{"compound": "α-Mg3Sb2 (10-11)/trigonal La2O2S (0001) heterojunction", "method": "r2SCAN+rVV10 with HSE06 band edges", "valence band offset (film relative to the substrate) [eV]": 2.63, "conduction band offset (film relative to the substrate) [eV]": -0.931}
{"compound": "Ta6LiC6F2", "space_group": "No. 51", "method": "r2SCAN", "formation energy per atom [eV per atom]": -1.2}
{"compound": "cubic SrSe (100)/tetragonal SrS2 (001) heterojunction", "method": "r2SCAN+rVV10 with HSE06 band edges", "valence band offset (film relative to the substrate) [eV]": 1.35, "conduction band offset (film relative to the substrate) [eV]": 1.92}
{"compound": "cubic LiCl (100)/orthorhombic Li2PdO2 (001) interface", "method": "r2SCAN+rVV10", "interfacial work of separation [J/m2]": 0.391, "shortest interatomic distance across the interface [Å]": 1.92, "interface dipole barrier [eV]": 0.282}
{"compound": "hexagonal Ru (10-11)/C49 ZrSi2 (010) interface", "method": "r2SCAN+rVV10", "interfacial work of separation [J/m2]": 5.84, "shortest interatomic distance across the interface [Å]": 2.34, "contact potential difference Φ(film) − Φ(substrate) [eV]": -0.413}
{"compound": "interface between YAs and AlSb (110)", "method": "r2SCAN with HSE06 band edges", "remark": "this method failed a lab check: a barrier's change between two contacts on one III–V crystal; this method failed a lab check: a barrier's change between two nitrides or other such compounds on Si or Ge", "electron injection barrier [eV]": 1.18, "hole injection barrier [eV]": 0.392}
{"compound": "cubic YH2 (111)/tetragonal ZrO2 (101) interface", "method": "r2SCAN+rVV10", "remark": "this method failed a lab check: work of separation", "interfacial work of separation [J/m2]": 2.07}
{"compound": "orthorhombic ZrSi (010)/cubic CdSe (100) interface", "method": "r2SCAN+rVV10", "remark": "this method failed a lab check: work of separation", "interfacial work of separation [J/m2]": 1.45}